First-principles data

According to optB86b-vdW, TiZrTe4 (No. 10) has a ρ of 6.39 g/cm^3, an energy relative to the most stable decomposition products of 12 meV per atom and an electronic density of states at the Fermi level N(EF) of 0.42 per eV per atom.
At the r2SCAN level, Cu3Si (No. 194) shows a minimum site-exchange energy of two unlike atoms of 0.65 eV.